DFT results

| Crystal | Symmetry | System | Functional | Largest principal value of the long-wavelength refractive index n∞ | Single-oscillator energy E0 [eV] |
|---|---|---|---|---|---|
| half-Heusler LiMgBi | - | - | r2SCAN+rVV10 with the gap of HSE06, with independent particles | 3.17 | 3.3 |
| CuIn5Te8 | #81 | - | r2SCAN+rVV10 with the gap of HSE06, with independent particles | 3.16 | 3.1 |
| CaBe2N2 | #140 | - | r2SCAN+rVV10 with the gap of HSE06, with independent particles | 2.16 | 7.5 |
| Ca2CdAs2 | #36 | gap: own | r2SCAN, with independent particles | 3.18 | 3.4 |
| TlTiO(AsO4) | #33 | - | r2SCAN with the gap of HSE06, with independent particles | 2.04 | 7.7 |
| Pb3SnTe4 | #123 | - | r2SCAN+rVV10 with the gap of HSE06, with independent particles | 5.14 | 2.0 |
| defect chalcopyrite HgIn2Te4 | - | - | r2SCAN+rVV10 with the gap of HSE06, with independent particles | 3.09 | 3.5 |
| KNaLaTaO5 | #129 | - | r2SCAN with the gap of HSE06, with independent particles | 1.84 | 10.1 |
| Os2Ge3 | #60 | - | r2SCAN with the gap of HSE06, with independent particles | 4.45 | 3.5 |
| K2Mo2O7 | #2 | - | r2SCAN with the gap of HSE06, with independent particles | 1.96 | 8.1 |
| Y3AlO6 | #36 | - | r2SCAN with the gap of HSE06, with independent particles | 1.88 | 11.0 |
| RuSi2 | #64 | - | r2SCAN with the gap of HSE06, with independent particles | 4.15 | 3.7 |
| Ca3PbTi4O12 | Pm | - | r2SCAN with the gap of HSE06, with independent particles | 2.32 | 7.0 |
| Ca3CdO4 | #221 | - | r2SCAN with the gap of HSE06, with independent particles | 1.94 | 8.6 |
| zincblende BeSe | - | - | r2SCAN with the gap of HSE06, with independent particles | 2.36 | 7.7 |
| ordered Ta0.5Nb0.5O2 | #80 | - | r2SCAN with the gap of HSE06, with independent particles | 3.19 | 3.4 |
| NASICON-type NaTi2(AsO4)3 | - | - | r2SCAN with the gap of HSE06, with independent particles | 1.83 | 8.6 |
| KNaLaNbO5 | #129 | - | r2SCAN with the gap of HSE06, with independent particles | 1.88 | 9.5 |
| La7Nb3W4O30 | P-1 | - | r2SCAN with the gap of HSE06, with independent particles | 2.24 | 8.4 |
| Ba3SnO5 | #140 | - | r2SCAN with the gap of HSE06, with independent particles | 1.93 | 9.1 |
| zinc-blende ZnSe | F-43m | - | r2SCAN with the gap of HSE06, with independent particles | 2.46 | 5.7 |
| ilmenite-type LiAsO3 | - | - | r2SCAN with the gap of HSE06, with independent particles | 1.82 | 12.4 |